First-principles data

* OH/H-terminated Si(100)-(2×1) (one of each per dimer, all OH on the same side of the dimer row), N atom (in C11H24N3Zr; bonded to 2 C and Zr; accepting an H bond from O; one of 2 alike) of reacted ZrCp(NMe2)3 (turned into C11H24N3Zr (with H from the slab, on O)), surface concentration Γ = 0.85 nm⁻²: r2SCAN ΔSCF on r2SCAN+rVV10 geometries (remark: not checked against measurements; other products may be lower) core-level N 1s binding-energy shift (relative to N bonded to 2 C and Zr in gaseous ZrCp(NMe2)3) -0.77 eV, initial-state part of the N 1s shift (relative to N bonded to 2 C and Zr in gaseous ZrCp(NMe2)3) 0.42 eV, final-state (screening) part of the N 1s shift (relative to N bonded to 2 C and Zr in gaseous ZrCp(NMe2)3) -1.19 eV
* oxygen vacancy (V_O) in amorphous indium gallium zinc oxide with In:Ga:Zn = 1:2:1, realization no. 5 of the 171-atom cell: DD-PBE0 (remark: a learned potential made the glass; not checked against measurements; corrected for the glass's own relaxation) long-range migration barrier from the deepest site (charge +2) 1.69 eV
* amorphous SiO2 with 4.1 OH/nm², reaction [C4H9O3P]H* + RuO4 → [C4H9O3P]ORuO2(OH)* at a full inhibitor layer of butylphosphonic acid (bound by BuPO3H2 + OH* → PC4H10O3* + H2O; 3.4 per nm²), simulation cell cross-section 1.45 nm²: HSE06-D3(BJ)//r2SCAN+rVV10 (remark: not checked against measurements; its electronic state is in doubt; one patch of a glass that a learned potential made; the slab has a lower form) transition-state energy (relative to the separated reactants) 0.59 eV, activation barrier (from the adsorbed state) 1.29 eV
* clean TiN (100) facet, reaction Ru(EtCp)(dmpd) → Ru(EtCp)* + dmpd* (Ru(EtCp)(dmpd) = (2,4-dimethylpentadienyl)(ethylcyclopentadienyl)ruthenium) at a full inhibitor layer of bis(dimethylamino)dimethylsilane (bound by SiMe2(NMe2)2 → SiC4H12N* + C2H6N*; 1.1 per nm²), less one molecule per cell,, simulation cell cross-section 1.78 nm²: optB88-vdW//r2SCAN+rVV10 (remark: not checked against measurements; from a constrained structure, not a true saddle; its electronic state is in doubt) activation barrier (from the adsorbed state) 2.43 eV